First-principles data

| formula | space group | case | functional | strain energy per atom [meV per atom] | avg. in-plane stress (+ = tension) [GPa] |
|---|---|---|---|---|---|
| TiNb2MoN4 | P3m1 | -0.5% biaxial strain in the (11-20) plane | PET-MAD-S 1.6 (machine-learned potential) | 0.877 | -2.773 |